AgCu2Sn (P-6m2, hexagonal), biaxially strained by +0.8% in the (0001) plane; GGA-PBEsol; density of states within about 0.2 eV of the Fermi energy 0.410 states/eV per atom; average vF 9.429 10⁵ m/s; strain energy 1.138 meV atom⁻¹; half-trace of the in-plane stress tensor (compression negative) 1.221 GPa
ordered Hf0.5Zr0.5C (P4/mmm, tetragonal); GGA-PBE; density of states within about 0.2 eV of the Fermi energy 0.137 states/eV per atom
PtNiGe2 (Pmc21, orthorhombic); GGA-PBE; density of states within about 0.2 eV of the Fermi energy 0.285 states/eV per atom
MgSnGe2Sb4 (Cm, monoclinic), [010] axis strained uniaxially by -1.5%; SCAN; density of states within about 0.2 eV of the Fermi energy 0.356 states/eV per atom
LaAg2 (Imma, orthorhombic), +3% biaxial strain parallel to (010), zero out-of-plane strain; PBEsol+D3(BJ); density of states within about 0.2 eV of the Fermi energy 0.894 states/eV per atom
Zr4CN3 (Cmmm, orthorhombic), +1.5% biaxial strain parallel to (001), zero out-of-plane strain; RPBE; density of states within about 0.2 eV of the Fermi energy 0.295 states/eV per atom
Ti3Co3GeSi2 (P-6, hexagonal); BLYP; density of states within about 0.2 eV of the Fermi energy 0.818 states/eV per atom; largest local magnetic moment (spin contribution) 0.001 Bohr magnetons
Co2Cu3 (R-3m, rhombohedral), biaxially strained by +1% in the (0001) plane; GGA-PBE; density of states within about 0.2 eV of the Fermi energy 0.879 states/eV per atom; spin polarization near the Fermi level -61.83 %; largest local magnetic moment (spin contribution) 1.672 Bohr magnetons; strain energy 2.648 meV atom⁻¹; half-trace of the in-plane stress tensor (compression negative) 3.517 GPa